Calculations on a zero-bias junction of FE Hf0.5Zr0.5O2(001) (Pca2_1) with O-terminated IrO2(100) on both sides (8 cation planes thick, ordered alloy, rutile IrO2 strained to fit the film, abrupt single-domain model, polarization counted from cubic fluorite, with 1 O removed for each outermost cation at its top interface, polarized away from the top interface) with HSE06 band edges on the r2SCAN+rVV10 line-up (remark: this method missed its lab check; an electrode reconstructed) yield an electron Schottky barrier height with polarization pointing away from the interface of 2.81 eV, an electron barrier height for polarization directed toward the interface of 1.92 eV, a hole barrier height for polarization directed away from the interface of 2.93 eV and a hole barrier height for polarization directed toward the interface of 3.81 eV.
Calculations on the reaction of Pt(CH3)2(CO)2 with N2H4 to form Pt(NH2NH)(CH3)(CO)2 and CH4 in the gas phase with transition-state theory with Eckart tunneling on PW6B95-D3(BJ)//ωB97X-D3(BJ) (remark: the same calculation in ωB97M-V missed its lab check on rates) yield a log₁₀ of the rate coefficient in cm³ molecule⁻¹ s⁻¹ at 100 °C in the high-pressure limit of -38.6, a log₁₀ of the rate coefficient in cm³ molecule⁻¹ s⁻¹ at 200 °C in the high-pressure limit of -33.7, a log₁₀ of the rate coefficient in cm³ molecule⁻¹ s⁻¹ at 300 °C in the high-pressure limit of -30.4 and a log₁₀ of the rate coefficient in cm³ molecule⁻¹ s⁻¹ at 400 °C in the high-pressure limit of -27.9.
Calculations on the band of the bend of OH bonded to Hf and Si (one mode per cell) at the reacting site after the step O-HfCl3* + Me2NNH2 → O-HfCl2(NHNMe2)* + HCl (earlier: HfCl4 binds at O-H and loses Cl as HCl) on OH-terminated α-cristobalite SiO2(101) with 4.9 single Si-OH groups per nm² (A_cell = 1.6 nm²) with rev-vdW-DF2 (remark: such values missed their lab check in r2SCAN+rVV10; the product may have lower forms) yield a harmonic wavenumber of 1001 cm-1.
With PW6B95-D3(BJ)//ωB97X-D3(BJ), we obtain for the reactant complex of the gas-phase protolysis Rh(OH)2F4 + H2O → Rh(OH)3F3 + HF (quartet) (remark: not checked against measurements) a H − H(separated reactants) at 298 K of -50.6 kJ/mol.
Calculations on the reaction C(CH3)3* → H* + CH2C(CH3)2(g) (β-hydride elimination; the group's β H atom goes to a surface Sb atom that is bonded to its site) at two bonded surface atoms (Al-C(CH3)3 and bare Sb) on otherwise clean AlSb(110) surface (lateral cell area of 1.61 nm²) with r2SCAN+rVV10 yield a q_Bader of the reacting Sb atom at the TS of -1.15 e, a q_Bader of the reacting Al atom at the TS of 1.92 e and a q_Bader of the reacting H atom at the TS of -0.18 e.
Calculations on an ordered monolayer of the aminosilane C15H36N2Si (O-H* + R-SiMe2(NMe2) → O-SiMe2R* + HNMe2, R = 11-aminoundecyl) on β-phase Si3N4(0001) (areal densities: OH 6.0 nm⁻², NH 6.0 nm⁻²) (coverage 2 molecules nm⁻², 1 per surface cell) with rev-vdW-DF2 yield a gauche defect count of the molecular tails of 0 per cell, a mean molecule–substrate bond count of 1 per molecule and an adsorbate–substrate bond distance r(Si–O) of 1.68 Å.
With r2SCAN+rVV10//rev-vdW-DF2, we obtain for the reaction Ru(cymene)(chd)* + O* → Ru(chd)* + cyclo[C(CH(CH3)2)CHCHC(CH3)(O)CHCH]* on Ru(10-11) (chd: 1,3-cyclohexadiene, cymene: p-cymene) (remark: this method puts whole depositions too far uphill; an adsorbate's ring lies on the surface, and has nearly left its metal) a reaction energy at infinite separation of the adsorbed species of -2.44 eV.
Calculations on an ordered alloy with yttrium at a site fraction x = 1/16 on the molybdenum sublattice of molybdenum (Im-3m, No. 229) (neutral Mo15Y supercell, space group Pm-3m, uniaxial tension along [100], transverse stresses relaxed) with r2SCAN meta-GGA yield an ε_trans (⊥ load, ⊥ [010]) at ε_axial = +1% of -0.2 %, an ε_trans (⊥ load, ⊥ [010]) at ε_axial = +2.5% of -0.6 %, an ε_trans (⊥ load, ⊥ [010]) at ε_axial = +5% of -1.2 %, an ε_trans (⊥ load, ⊥ [010]) at ε_axial = +7.5% of -1.8 %, an ε_trans (⊥ load, ⊥ [010]) at ε_axial = +10% of -2.5 % and an ε_trans (⊥ load, ⊥ [010]) at ε_axial = +12.5% of -3.2 %.
With r2SCAN meta-GGA, we obtain for an O atom (bonded to 1 Ga and 2 Zn; to 2 Ga and 2 Zn without the defect; 2.97 Å from the defect) at an O vacancy (charge 0; the missing O was bonded to 2 Ga and 1 Zn; nearest metals Zn at 1.5 Å, Ga at 1.6 Å, Ga at 2.5 Å, Zn at 3.0 Å and Ga at 3.3 Å) in amorphous Ga-Zn-O with Ga:Zn = 1:1 (remark: such values missed their lab check; a learned potential made the glass) a ¹⁷O quadrupole coupling constant (C_Q) of -3.11 MHz and a ηQ of 0.47.
Calculations on the band of the O-H stretch of hydrogen-bonded OH bonded to two Hf (the lower in wavenumber of 2 such; one mode per cell) at the reacting site before the step O-H* + O-HfCl3* → (O)2HfCl2* + HCl (earlier: HfCl4 binds at O-H and loses Cl as HCl; one surface proton had also moved) on hydroxylated monoclinic HfO2(001), with 7.6 bridging OH per nm² (1.1 nm² cell) with rev-vdW-DF2 (remark: such values missed their lab check in r2SCAN+rVV10) yield a harmonic wavenumber of 3000 cm-1.
With LAK on r2SCAN geometries, we obtain for an In atom (bonded to 4 O at 2.01 to 2.10 Å) in amorphous In-Ga-Zn oxide (In:Ga:Zn = 2:3:1) (defect-free, quenched sample 4) (remark: such values missed their lab check, which had only other elements; a learned potential made the glass) a ¹¹⁵In NQCC (C_Q) of -311 MHz.
With DD-PBE0 on r2SCAN geometries, we obtain for an added Mo atom in a-Ge2As3Se5 (defect charge +2, EF at mid-gap, mean over cells (lowest-energy site in each)) (remark: not checked against measurements; a learned potential made the glass; the guest binds to a flaw of the glass in some cells) a solution energy relative to a free Mo atom of -4.28 eV.
With LAK on r2SCAN geometries, we obtain for an O atom (bonded to 2 In and 4 Zn at 2.13 to 2.35 Å) in amorphous In-Ga-Zn-O (In:Ga:Zn = 5:1:6) (quenched structure 7, no defects) (remark: such values missed their lab check; a learned potential made the glass) a ¹⁷O quadrupole coupling constant (C_Q) of 2.02 MHz.
With harmonic transition-state theory on r2SCAN+rVV10//rev-vdW-DF2, we obtain for the reaction Ru(chd)(CO)2* → Ru(chd)(CO)* + CO* on Al/Ru-terminated RuAl(110) (chd: 1,3-cyclohexadiene) (remark: the same calculation in rev-vdW-DF2 missed its lab check on barriers; no saddle was found on the path; the slab's lower magnetic state isn't used) a 200 °C forward rate constant, log10(k/s⁻¹) of 12.3, a 300 °C forward rate constant, log10(k/s⁻¹) of 12.5, a 400 °C forward rate constant, log10(k/s⁻¹) of 12.8 and a 300 °C reverse rate constant per site at unit coverages, log10(k/s⁻¹) of 8.6.
With HSE06 on r2SCAN geometries, we obtain for a Ga atom (bonded to 5 O; 3.11 Å from the defect) at interstitial H (charge -1; as H on metal; nearest metals Ga at 1.5 Å, Ga at 1.9 Å, Ga at 2.8 Å, In at 3.0 Å and Ga at 3.1 Å) in amorphous In-Ga-O with In:Ga = 1:2 (remark: such values missed their lab check; a learned potential made the glass; usually not the lowest form at this charge) a ⁷¹Ga quadrupolar coupling constant C_Q of -19.0 MHz.
With RPBE on r2SCAN geometries, we obtain for Rh_Ta in a-Ta50N32O18 (arithmetic mean over sites) (remark: not checked against measurements; a learned potential made the glass; only 1 site gave a value; sites were chosen for an easy hop of the host's atom) a relative activation energy for vacancy hopping vs Ta (barrier difference less binding) of 0.58 eV.
With r2SCAN+rVV10, we obtain for the band of the Mo-Cl stretch of Cl bonded to Mo (the lower in wavenumber of 2 such; one mode per cell) at the reacting site after the step O-MoCl4* + H2O → O-MoCl3(OH)* + HCl (earlier: MoCl5 binds at O-H and loses Cl as HCl) on hydroxyl-covered (0001) face of alpha-Al2O3 with 15.3 bridged OH groups/nm² (A_cell = 1.4 nm²) (remark: such values missed their lab check in r2SCAN+rVV10; the product may have lower forms; less sure, as it couples to atoms that were held) a harmonic wavenumber of 308 cm-1 and a harmonic wavenumber ν̃ of the deuterated analogue (D instead of H) of 307 cm-1.
Calculations on CH3CH2I adsorbed on the MeCp-precovered Ir(111) surface (1.9 MeCp/nm²) (lateral cell area: 1.61 nm²) with RPBE//rev-vdW-DF2 (remark: the same calculation in rev-vdW-DF2 missed its lab check on clean surfaces) yield an Ead (negative = bound) of 0.23 eV.
Calculations on the reaction of In(CH3)2I with HI to form In(CH3)I2 and CH4 in the gas phase with r2SCAN-D4//ωB97X-D3(BJ) (remark: the same calculation in ωB97M-V missed its lab check on activation energies) yield an activation enthalpy at 298 K relative to the separated reactants on the singlet surface of 14.5 kJ/mol.
Calculations on a vacuum-separated ZrO2 (101) slab containing 6 cation planes and constructed from the tetragonal structure (space group P42/nmc) (indexed on a 3.6 × 3.6 × 5.2 Å cell, with 2 H2O taken up on each face, doped with 2 Al for Zr and 1 O vacancy per 45 Å² cell, dopants in the second cation layer) with r2SCAN on r2SCAN+rVV10 geometries (remark: not checked against measurements; includes a lasting rearrangement of the host; sensitive to the arrangement of H) yield a Δ(E_vac,near − E_vac,far) on doping (faces near to and far from the dopants) of -0.97 eV.
Calculations on the etch step Cl2(g) → Cl (held as an anion, near the surface but with no covalent bond to it) + Cl (on the site's own Ge and its neighbour Si), with the surface's Ge-Si (the named bond) parted (the first reaction of Cl2 near the Ge-Si dimer bond of (*Si)2(*SiCl)GeCl) on Si0.5Ge0.5(100)-(2×1) with its dimer atoms each bearing one Cl (near the site: one Si atom starts bonded to Cl at 2.04, Ge at 2.38, Ge at 2.39, Ge at 2.46 Å, 1.22 nm² cell) with HSE06-D3(BJ)//r2SCAN+rVV10 (remark: not checked against measurements; one random arrangement of the alloy) yield an adsorption energy E_ads prior to reaction, with negative values for exothermic adsorption of -0.21 eV and an energy of reaction, separated reactants to product of -0.03 eV.
Calculations on an In atom (neighbours O at 2.00, 2.13, 2.15, 2.17 and 2.17 Å; nearest metal Zn at 2.98 Å; 4.38 Å from the defect) at an O vacancy holding one H (charge 0; as H on metal; the missing O was bonded to 3 In; nearest metals In at 2.1 Å, In at 2.2 Å, In at 2.8 Å, In at 2.9 Å and In at 3.5 Å) in amorphous In-Zn-O with In:Zn = 2:1 with HSE06 on r2SCAN geometries (remark: a learned potential made the glass; the structure isn't a minimum in HSE06; this form is never the stable one in HSE06) yield a s-orbital spin population in the atom's PAW sphere of -0.001 electrons, a p-orbital spin population in the atom's PAW sphere of -0.001 electrons and a d component of the site-projected spin magnetisation (PAW sphere) of 0.000 electrons.
Calculations on a titanium substitutional on magnesium adjacent to an oxygen vacancy (Ti_Mg–V_O) in magnesium oxide (charge +1, spin 1/2, about C2v symmetry, nucleus: Ti with 5 O at 2.01 to 2.13 Å, part of the defect and with the most spin) with r2SCAN on HSE06 geometries (remark: transition-metal guests' couplings missed their lab check; much of the isotropic part may be the PAW potential's error; the orbital term is left out, and may be large; in a test radical the isotropic part was over 25% off the all-electron value) yield a ⁴⁷Ti Fermi contact term a_iso of 7.12 MHz.
Calculations on inward diffusion of O at the Si-terminated tetragonal MoSi2(112) surface (the most weakly bound atom of an adsorbed layer of 9.7 O atoms/nm² (8 per cell), with the others left on the surface, from its most stable site on the surface to that up to 2.15 Å deep) with rev-vdW-DF2 + harmonic transition-state theory (remark: not checked against measurements; the layer reconstructs the surface, and other reconstructions may be lower; metastable, as a structure with another adatom moved lies lower) yield a decimal logarithm of the rate constant k in reciprocal seconds at 200 °C of -1.6, a decimal logarithm of the rate constant k in reciprocal seconds at 300 °C of 1.0 and a decimal logarithm of the rate constant k in reciprocal seconds at 400 °C of 2.8.
Calculations on 6-layer WSe2 in the AbA–BcB–CaC–AbA–BcB–AbA stacking order (bottom to top) (stacking notation starts at the bottom, capitals mark anions) with HSE06 on r2SCAN+rVV10 geometries (remark: not checked against measurements) yield a layer 6 contribution to the VBM (layers counted from the bottom) of 9 %, a conduction band edge at a fraction 0.56 of the path from Γ to K with respect to the vacuum level above the slab of -3.658 eV, a fraction of the CBM state localized on layer 1 from the bottom of 21 %, a fraction of the CBM state localized on layer 2 from the bottom of 36 %, a fraction of the CBM state localized on layer 3 from the bottom of 27 % and a fraction of the CBM state localized on layer 4 from the bottom of 12 %.
Calculations on the recoil ejection of H from the surface of Si(110):H (one H per top Si atom) plus 3.2 nm⁻² of extra H (outermost H atom with 1 H-Si bond to the surface, 4.327 eV recoil along the outward surface normal, 1.25 nm² cell, 0 K, single trajectory) with r2SCAN molecular dynamics yield an E_kin,⊥ of the H atom at 1.93 fs of 3.51 eV, an E_kin,⊥ of the H atom at 4.21 fs of 2.07 eV, an E_kin,⊥ of the H atom at 7.22 fs of 0.97 eV, an E_kin,⊥ of the H atom at 11.19 fs of 0.50 eV and an E_kin,⊥ of the H atom at 17.86 fs of 0.26 eV.
Calculations on an O atom (bonded to 4 Zn; 3.16 Å from the defect) at an O vacancy holding one H (charge -1; as H on metal; the missing O was bonded to 1 Ga and 2 Zn; nearest metals Ga at 1.8 Å, Zn at 1.9 Å, Zn at 2.5 Å, Ga at 2.9 Å and Zn at 3.4 Å) in amorphous In-Ga-Zn oxide (In:Ga:Zn = 1:3:6) with r2SCAN meta-GGA (remark: not checked against measurements; a learned potential made the glass; it may ionize in a larger cell; metals trap two of the electrons, and in HSE06 such forms are almost never as stable as charge +1; without the cell's charged background, about 0.2 eV higher per unit of positive charge; with the core hole its sign may differ) yield an O 1s binding energy shift in the initial-state approximation, relative to the O mean in the pristine film of 0.20 eV and an O 1s BE shift (initial state only, same atom, defective minus pristine) of 0.13 eV.
Calculations on the loss of one H atom from adsorbed BH2 to the Rh(100) surface, leaving BH* and H* with rev-vdW-DF2 yield a dTS(B-H), breaking bond of 1.83 Å, a magnitude of the TS imaginary frequency with the slab atoms held fixed of 436 cm-1, a q_Bader(ads) at the TS of 0.11 e and a zero-point vibrational energy correction to the forward reaction barrier of 0.00 eV.
Calculations on a Ga atom (bonded to 5 O; 3.55 Å from the defect) at interstitial H (charge -1; as H on metal; nearest metals Ga at 1.5 Å, Ga at 2.7 Å, Ga at 2.8 Å, Ga at 3.2 Å and Zn at 3.4 Å) in amorphous Ga-Zn-O with Ga:Zn = 5:1 with HSE06 on r2SCAN geometries (remark: such values missed their lab check; a learned potential made the glass; usually not the lowest form at this charge) yield a ⁷¹Ga quadrupolar coupling constant C_Q of -26.6 MHz.
With r2SCAN ΔSCF on r2SCAN+rVV10 geometries, we obtain for an O atom (bonded to C and Si; one of 3 alike) of intact adsorbed Si(OEt)4 on clean Ge(100)-p(2×2) surface with asymmetric dimers (at a coverage of 0.78/nm²) (remark: not checked against measurements) a binding-energy shift ΔEb of the O 1s photoelectron line from that of O bound to C and Si in gaseous tetraethyl orthosilicate (TEOS) of 0.08 eV, an initial-state part of the O 1s shift (relative to O bonded to C and Si in gaseous Si(OEt)4) of 1.33 eV and a final-state (screening) part of the O 1s shift (relative to O bonded to C and Si in gaseous Si(OEt)4) of -1.25 eV.
With HSE06 ΔSCF on r2SCAN geometries, we obtain for an antimony vacancy adjacent to a hydrogen interstitial (V_Sb–H_i) in gallium antimonide (charge 0, atom: Ga with 1 H at 1.57 Å and 3 Sb at 2.64 to 2.66 Å, 1.6 Å from the defect) (remark: such values missed their lab check, which had only other elements; one k-point can split like atoms by about 0.3 eV) a Ga 2p binding energy shift with respect to the pristine bulk of -0.30 eV.
Calculations on the aqueous cleavage of the In-O bond of In(OH)2(H2O)-OSn(OH)3 (a cluster model of an oxide of In, Ga, Zn or Sn, such as IGZO or ITO) by HF (3 further explicit waters, etchant at 1 mol/L, a path on which the metal first binds the new group) with ωB97M-V/C-PCM//B3LYP-D4 (remark: this method missed its lab check; the metal has fewer neighbors than in many solids, so may react far more easily than its film; the metal may hold too few waters; ωB97M-V's barriers on metals are below measured ones; forms with a further bridge, which can be much lower, were left out) yield an overall free-energy barrier ΔG‡ (25 °C, largest climb from the reactants or any earlier minimum) of 44.1 kJ/mol and a decadic logarithm of the Eyring–Polanyi rate per bond in s⁻¹ at 25 °C with etchant at 1 mol dm⁻³ of 5.1.